Computed values

Crystal	Space group	Case	Theory	Remark	Result
In$_{2}$HgCu$_{2}$S$_{5}$	Cm, No. 8	-	PET-OMAD-S (machine-learned potential)	-	formation energy -0.4 eV/atom
GaTaSCl$_{4}$	C2, No. 5	-	HSE	-	calculated band gap 2.9 eV
Mn$_{5}$Si	R32, No. 155	-	r²SCAN	doubtful	elastic constant C44 81.97 GPa; Poisson's ratio (Hill average) 0.244
AlVNb$_{6}$	Cmmm, No. 65	-	AM05	-	density of states within about 0.2 eV of the Fermi level 1.126 states/eV per atom
PtGeSi	F$\bar{4}$3m, No. 216	-	TM	-	volume 17 Å³/atom
C$_{6}$N$_{6}$O$_{3}$	P6$_{3}$/m, No. 176	-	rVV10	doubtful	hole mass (harmonic mean over directions) 7.865 m_e
Ir$_{2}$Zr	Cmmm, No. 65	-	r2SCAN+rVV10	-	density of states within about 0.2 eV of the Fermi level 0.556 states/eV per atom
AuAg$_{2}$Li$_{3}$At$_{6}$	P31m, No. 157	-	r2SCAN+rVV10	-	calculated band gap 1.2 eV
Mo$_{3}$Ta$_{5}$	Cmmm, No. 65	-	SevenNet-0 (machine-learned potential)	without LO-TO splitting	highest zone-center phonon 156 cm-1
InPd$_{2}$	P$\bar{1}$, No. 2	-	HSEsol	-	volume 16 Å³/atom
InPS	P2$_{1}$/m, No. 11	-	r2SCAN+rVV10	doubtful: it includes the strain energy of another functional's geometry	formation energy -0.4 eV/atom
Ir$_{2}$HfSc	I4/mmm, No. 139	-	GGA-PBEsol	-	resistivity times mean free path, ρλ (mean over directions) 12.41 10⁻¹⁶ Ω m²; resistivity times mean free path, ρλ (in the basal plane) 25.19 10⁻¹⁶ Ω m²; resistivity times mean free path, ρλ (along c) 6.164 10⁻¹⁶ Ω m²; Poisson's ratio (Hill average) 0.334; longitudinal speed of sound in a polycrystal 4.479 km/s; transverse speed of sound in a polycrystal 2.235 km/s
ZnCu$_{4}$Mg	F$\bar{4}$3m, No. 216	-	PET-OMat-S (machine-learned potential)	-	formation energy -0.1 eV/atom
NiCoAl	Cmcm	-	HSE	-	calculated band gap 0.0 eV
AuCuBa$_{2}$	P6$_{3}$/mmc, No. 194	+1.5% [1$\bar{1}$00] uniaxial strain	r²SCAN	-	lowest optical phonon at the zone centre (negative if imaginary) 10.23 cm⁻¹
SnHfZr	P4/nmm, No. 129	-	GGA-PBEsol	-	resistivity times mean free path, ρλ (along c) 38.70 10⁻¹⁶ Ω m²